Mg-Zr-Rh compound MgZr4Rh [P4/mmm, No. 123]; r²SCAN; rms Fermi velocity: 0.39 ×10⁶ m/s; logarithmic average phonon frequency ω_log: 12 meV; λ-weighted rms phonon frequency √⟨ω²⟩: 16 meV; product λ⟨ω²⟩ of electron-phonon coupling strength and mean-square phonon energy: 120 meV²; phonon energy ħω where cumulative λ(ω) reaches λ/2: 13 meV; energy of the highest-frequency phonon mode: 31 meV
Sr-Ag-In compound SrAg4In8 [I4/mmm, No. 139]; r²SCAN; rms Fermi velocity: 0.89 ×10⁶ m/s; logarithmic average phonon frequency ω_log: 7.1 meV; λ-weighted rms phonon frequency √⟨ω²⟩: 9.0 meV; product λ⟨ω²⟩ of electron-phonon coupling strength and mean-square phonon energy: 44 meV²; phonon energy ħω where cumulative λ(ω) reaches λ/2: 7.0 meV; energy of the highest-frequency phonon mode: 21 meV
yttrium zirconium nitride (Y3ZrN4) [Cmmm, No. 65]; r²SCAN; rms Fermi velocity: 0.90 ×10⁶ m/s; logarithmic average phonon frequency ω_log: 37 meV; λ-weighted rms phonon frequency √⟨ω²⟩: 43 meV; product λ⟨ω²⟩ of electron-phonon coupling strength and mean-square phonon energy: 640 meV²; phonon energy ħω where cumulative λ(ω) reaches λ/2: 45 meV; energy of the highest-frequency phonon mode: 73 meV
Zn-Al compound ZnAl3 [R-3m, No. 166]; r²SCAN; rms Fermi velocity: 1.43 ×10⁶ m/s; logarithmic average phonon frequency ω_log: 22 meV; λ-weighted rms phonon frequency √⟨ω²⟩: 27 meV; product λ⟨ω²⟩ of electron-phonon coupling strength and mean-square phonon energy: 320 meV²; phonon energy ħω where cumulative λ(ω) reaches λ/2: 26 meV; energy of the highest-frequency phonon mode: 42 meV
Y-Pd-Al compound YPd2Al [P6_3/mmc, No. 194]; r²SCAN; rms Fermi velocity: 0.57 ×10⁶ m/s; logarithmic average phonon frequency ω_log: 15 meV; λ-weighted rms phonon frequency √⟨ω²⟩: 18 meV; product λ⟨ω²⟩ of electron-phonon coupling strength and mean-square phonon energy: 130 meV²; phonon energy ħω where cumulative λ(ω) reaches λ/2: 16 meV; energy of the highest-frequency phonon mode: 36 meV
Sr-Bi compound Sr4Bi3 [I-43d, No. 220]; r²SCAN; rms Fermi velocity: 0.23 ×10⁶ m/s; logarithmic average phonon frequency ω_log: 6.8 meV; λ-weighted rms phonon frequency √⟨ω²⟩: 8.6 meV; product λ⟨ω²⟩ of electron-phonon coupling strength and mean-square phonon energy: 34 meV²; phonon energy ħω where cumulative λ(ω) reaches λ/2: 6.6 meV; energy of the highest-frequency phonon mode: 15 meV
yttrium ruthenium aluminum boride (YRu2Al2B) [P4/mmm, No. 123]; r²SCAN; rms Fermi velocity: 0.47 ×10⁶ m/s; logarithmic average phonon frequency ω_log: 20 meV; λ-weighted rms phonon frequency √⟨ω²⟩: 28 meV; product λ⟨ω²⟩ of electron-phonon coupling strength and mean-square phonon energy: 300 meV²; phonon energy ħω where cumulative λ(ω) reaches λ/2: 16 meV; energy of the highest-frequency phonon mode: 88 meV
W [Im-3m]; r²SCAN; rms Fermi velocity: 0.97 ×10⁶ m/s; logarithmic average phonon frequency ω_log: 19 meV; λ-weighted rms phonon frequency √⟨ω²⟩: 20 meV; product λ⟨ω²⟩ of electron-phonon coupling strength and mean-square phonon energy: 110 meV²; phonon energy ħω where cumulative λ(ω) reaches λ/2: 20 meV; energy of the highest-frequency phonon mode: 28 meV
Ca-Ni-Ga compound CaNiGa2 [Cmcm, No. 63]; r²SCAN; rms Fermi velocity: 0.63 ×10⁶ m/s; logarithmic average phonon frequency ω_log: 14 meV; λ-weighted rms phonon frequency √⟨ω²⟩: 17 meV; product λ⟨ω²⟩ of electron-phonon coupling strength and mean-square phonon energy: 110 meV²; phonon energy ħω where cumulative λ(ω) reaches λ/2: 15 meV; energy of the highest-frequency phonon mode: 30 meV
magnesium aluminum silicide (MgAlSi) [Pnma, No. 62]; r²SCAN; rms Fermi velocity: 0.93 ×10⁶ m/s; logarithmic average phonon frequency ω_log: 22 meV; λ-weighted rms phonon frequency √⟨ω²⟩: 27 meV; product λ⟨ω²⟩ of electron-phonon coupling strength and mean-square phonon energy: 280 meV²; phonon energy ħω where cumulative λ(ω) reaches λ/2: 24 meV; energy of the highest-frequency phonon mode: 45 meV
Dy-Pd-In compound Dy2Pd2In [P4/mbm, No. 127]; r²SCAN; rms Fermi velocity: 0.50 ×10⁶ m/s; logarithmic average phonon frequency ω_log: 9.4 meV; λ-weighted rms phonon frequency √⟨ω²⟩: 11 meV; product λ⟨ω²⟩ of electron-phonon coupling strength and mean-square phonon energy: 45 meV²; phonon energy ħω where cumulative λ(ω) reaches λ/2: 9.9 meV; energy of the highest-frequency phonon mode: 20 meV
Cu3Au-type InPt3; r²SCAN; rms Fermi velocity: 0.44 ×10⁶ m/s; logarithmic average phonon frequency ω_log: 10 meV; λ-weighted rms phonon frequency √⟨ω²⟩: 11 meV; product λ⟨ω²⟩ of electron-phonon coupling strength and mean-square phonon energy: 54 meV²; phonon energy ħω where cumulative λ(ω) reaches λ/2: 10 meV; energy of the highest-frequency phonon mode: 23 meV
La-Ru-Rh compound La4RuRh2 [C2/m, No. 12]; r²SCAN; rms Fermi velocity: 0.39 ×10⁶ m/s; logarithmic average phonon frequency ω_log: 8.5 meV; λ-weighted rms phonon frequency √⟨ω²⟩: 9.9 meV; product λ⟨ω²⟩ of electron-phonon coupling strength and mean-square phonon energy: 39 meV²; phonon energy ħω where cumulative λ(ω) reaches λ/2: 8.7 meV; energy of the highest-frequency phonon mode: 20 meV
Sr-Pd-Sn compound SrPdSn3 [I4mm, No. 107]; r²SCAN; rms Fermi velocity: 0.79 ×10⁶ m/s; logarithmic average phonon frequency ω_log: 9.3 meV; λ-weighted rms phonon frequency √⟨ω²⟩: 12 meV; product λ⟨ω²⟩ of electron-phonon coupling strength and mean-square phonon energy: 61 meV²; phonon energy ħω where cumulative λ(ω) reaches λ/2: 9.5 meV; energy of the highest-frequency phonon mode: 24 meV
La-Mg-Ru-Ag compound La2Mg4RuAg [Amm2, No. 38]; r²SCAN; rms Fermi velocity: 0.35 ×10⁶ m/s; logarithmic average phonon frequency ω_log: 11 meV; λ-weighted rms phonon frequency √⟨ω²⟩: 15 meV; product λ⟨ω²⟩ of electron-phonon coupling strength and mean-square phonon energy: 110 meV²; phonon energy ħω where cumulative λ(ω) reaches λ/2: 9.7 meV; energy of the highest-frequency phonon mode: 34 meV
Ti-W-Ir compound Ti4WIr3 [I4/mmm, No. 139]; r²SCAN; rms Fermi velocity: 0.41 ×10⁶ m/s; logarithmic average phonon frequency ω_log: 14 meV; λ-weighted rms phonon frequency √⟨ω²⟩: 19 meV; product λ⟨ω²⟩ of electron-phonon coupling strength and mean-square phonon energy: 170 meV²; phonon energy ħω where cumulative λ(ω) reaches λ/2: 13 meV; energy of the highest-frequency phonon mode: 44 meV
lanthanum nickel silicide (LaNi4Si) [Cmmm, No. 65]; r²SCAN; rms Fermi velocity: 0.35 ×10⁶ m/s; logarithmic average phonon frequency ω_log: 18 meV; λ-weighted rms phonon frequency √⟨ω²⟩: 22 meV; product λ⟨ω²⟩ of electron-phonon coupling strength and mean-square phonon energy: 170 meV²; phonon energy ħω where cumulative λ(ω) reaches λ/2: 18 meV; energy of the highest-frequency phonon mode: 46 meV
Mo-Pd compound MoPd4 [I4/m, No. 87]; r²SCAN; rms Fermi velocity: 0.31 ×10⁶ m/s; logarithmic average phonon frequency ω_log: 17 meV; λ-weighted rms phonon frequency √⟨ω²⟩: 18 meV; product λ⟨ω²⟩ of electron-phonon coupling strength and mean-square phonon energy: 130 meV²; phonon energy ħω where cumulative λ(ω) reaches λ/2: 18 meV; energy of the highest-frequency phonon mode: 28 meV
Mg-In compound Mg2In [P-62m, No. 189]; r²SCAN; rms Fermi velocity: 0.99 ×10⁶ m/s; logarithmic average phonon frequency ω_log: 11 meV; λ-weighted rms phonon frequency √⟨ω²⟩: 16 meV; product λ⟨ω²⟩ of electron-phonon coupling strength and mean-square phonon energy: 100 meV²; phonon energy ħω where cumulative λ(ω) reaches λ/2: 9.5 meV; energy of the highest-frequency phonon mode: 30 meV
Zn-Al compound ZnAl [R-3m, No. 166]; r²SCAN; rms Fermi velocity: 1.47 ×10⁶ m/s; logarithmic average phonon frequency ω_log: 17 meV; λ-weighted rms phonon frequency √⟨ω²⟩: 24 meV; product λ⟨ω²⟩ of electron-phonon coupling strength and mean-square phonon energy: 240 meV²; phonon energy ħω where cumulative λ(ω) reaches λ/2: 19 meV; energy of the highest-frequency phonon mode: 42 meV
Ag-Sn compound Ag3Sn [I4/mmm, No. 139]; r²SCAN; rms Fermi velocity: 1.06 ×10⁶ m/s; logarithmic average phonon frequency ω_log: 8.1 meV; λ-weighted rms phonon frequency √⟨ω²⟩: 9.9 meV; product λ⟨ω²⟩ of electron-phonon coupling strength and mean-square phonon energy: 43 meV²; phonon energy ħω where cumulative λ(ω) reaches λ/2: 8.7 meV; energy of the highest-frequency phonon mode: 18 meV
Ba-Ga-Sn compound Ba2Ga7Sn [P-4m2, No. 115]; PBEsol with spin–orbit coupling; rms Fermi velocity: 0.92 ×10⁶ m/s; logarithmic average phonon frequency ω_log: 11 meV; λ-weighted rms phonon frequency √⟨ω²⟩: 14 meV; product λ⟨ω²⟩ of electron-phonon coupling strength and mean-square phonon energy: 78 meV²; phonon energy ħω where cumulative λ(ω) reaches λ/2: 11 meV; energy of the highest-frequency phonon mode: 26 meV
titanium gold indium nitride (Ti4AuInN2) [P-6m2, No. 187]; PBEsol with spin–orbit coupling; rms Fermi velocity: 0.28 ×10⁶ m/s; logarithmic average phonon frequency ω_log: 27 meV; λ-weighted rms phonon frequency √⟨ω²⟩: 37 meV; product λ⟨ω²⟩ of electron-phonon coupling strength and mean-square phonon energy: 470 meV²; phonon energy ħω where cumulative λ(ω) reaches λ/2: 31 meV; energy of the highest-frequency phonon mode: 75 meV
Ir4SiP [P4/mmm]; r²SCAN; rms Fermi velocity: 0.81 ×10⁶ m/s; logarithmic average phonon frequency ω_log: 16 meV; λ-weighted rms phonon frequency √⟨ω²⟩: 22 meV; product λ⟨ω²⟩ of electron-phonon coupling strength and mean-square phonon energy: 190 meV²; phonon energy ħω where cumulative λ(ω) reaches λ/2: 17 meV; energy of the highest-frequency phonon mode: 51 meV
palladium bismuth sulfide (Pd3Bi2S2) [I2_13, No. 199]; PBEsol with spin–orbit coupling; rms Fermi velocity: 0.46 ×10⁶ m/s; logarithmic average phonon frequency ω_log: 8.1 meV; λ-weighted rms phonon frequency √⟨ω²⟩: 13 meV; product λ⟨ω²⟩ of electron-phonon coupling strength and mean-square phonon energy: 64 meV²; phonon energy ħω where cumulative λ(ω) reaches λ/2: 7.4 meV; energy of the highest-frequency phonon mode: 40 meV
nickel platinum silicide (NiPtSi2) [P2_1/m, No. 11]; PBEsol with spin–orbit coupling; rms Fermi velocity: 0.50 ×10⁶ m/s; logarithmic average phonon frequency ω_log: 19 meV; λ-weighted rms phonon frequency √⟨ω²⟩: 25 meV; product λ⟨ω²⟩ of electron-phonon coupling strength and mean-square phonon energy: 250 meV²; phonon energy ħω where cumulative λ(ω) reaches λ/2: 18 meV; energy of the highest-frequency phonon mode: 53 meV
NbPt2 [Immm]; r²SCAN; rms Fermi velocity: 0.68 ×10⁶ m/s; logarithmic average phonon frequency ω_log: 16 meV; λ-weighted rms phonon frequency √⟨ω²⟩: 18 meV; product λ⟨ω²⟩ of electron-phonon coupling strength and mean-square phonon energy: 130 meV²; phonon energy ħω where cumulative λ(ω) reaches λ/2: 16 meV; energy of the highest-frequency phonon mode: 33 meV
In3SbTe2 [Immm, No. 71]; r²SCAN; rms Fermi velocity: 1.15 ×10⁶ m/s; logarithmic average phonon frequency ω_log: 9.6 meV; λ-weighted rms phonon frequency √⟨ω²⟩: 11 meV; product λ⟨ω²⟩ of electron-phonon coupling strength and mean-square phonon energy: 51 meV²; phonon energy ħω where cumulative λ(ω) reaches λ/2: 10 meV; energy of the highest-frequency phonon mode: 17 meV
Y-Ni-Ga compound YNiGa4 [Cmcm, No. 63]; r²SCAN; rms Fermi velocity: 0.69 ×10⁶ m/s; logarithmic average phonon frequency ω_log: 14 meV; λ-weighted rms phonon frequency √⟨ω²⟩: 16 meV; product λ⟨ω²⟩ of electron-phonon coupling strength and mean-square phonon energy: 120 meV²; phonon energy ħω where cumulative λ(ω) reaches λ/2: 13 meV; energy of the highest-frequency phonon mode: 35 meV
LuPtIn [P-62m]; PBEsol with spin–orbit coupling; rms Fermi velocity: 0.38 ×10⁶ m/s; logarithmic average phonon frequency ω_log: 9.9 meV; λ-weighted rms phonon frequency √⟨ω²⟩: 12 meV; product λ⟨ω²⟩ of electron-phonon coupling strength and mean-square phonon energy: 65 meV²; phonon energy ħω where cumulative λ(ω) reaches λ/2: 11 meV; energy of the highest-frequency phonon mode: 24 meV
Ho-Pt-Al compound HoPtAl [Pnma, No. 62]; r²SCAN; rms Fermi velocity: 0.48 ×10⁶ m/s; logarithmic average phonon frequency ω_log: 11 meV; λ-weighted rms phonon frequency √⟨ω²⟩: 16 meV; product λ⟨ω²⟩ of electron-phonon coupling strength and mean-square phonon energy: 100 meV²; phonon energy ħω where cumulative λ(ω) reaches λ/2: 11 meV; energy of the highest-frequency phonon mode: 38 meV
magnesium ruthenium phosphide (MgRu6P4) [P-6m2, No. 187]; r²SCAN; rms Fermi velocity: 0.39 ×10⁶ m/s; logarithmic average phonon frequency ω_log: 16 meV; λ-weighted rms phonon frequency √⟨ω²⟩: 22 meV; product λ⟨ω²⟩ of electron-phonon coupling strength and mean-square phonon energy: 210 meV²; phonon energy ħω where cumulative λ(ω) reaches λ/2: 17 meV; energy of the highest-frequency phonon mode: 54 meV